Calculated properties

r2SCAN with spin–orbit coupling predicts that hole transport in Be₂ZnSe₃ (No. 9) has a Seebeck coefficient at room temperature and a carrier concentration of 1e+18 cm⁻³ of 491 μV K⁻¹, a Seebeck coefficient at room temperature and a carrier concentration of 1e+19 cm⁻³ of 299 μV K⁻¹, a Seebeck coefficient at room temperature and a carrier concentration of 1e+20 cm⁻³ of 134 μV K⁻¹ and a Seebeck coefficient at room temperature and a carrier concentration of 1e+21 cm⁻³ of 46 μV K⁻¹. r²SCAN predicts that ZnBaF₄ (No. 36) has an elastic modulus c44 of 19.9 GPa, an elastic modulus c55 of 44.0 GPa and an elastic modulus c66 of 29.6 GPa.